1. bare W(110), surface W atom (bonded to 10 W, and to N of the adsorbate; 0.1 Å above the adsorbate-free surface's top heavy atom) beside intact adsorbed SiMe3(NEt2), coverage 0.88 per nm²: RPBE ΔSCF on r2SCAN+rVV10 geometries (remark: its lab check passed, but had no case like this) W 4f7/2 core-level binding energy (CLBE, Fermi-level reference, aligned to one measured peak) 31.28 eV, ΔBE(W 4f7/2) vs. the substrate peak -0.11 eV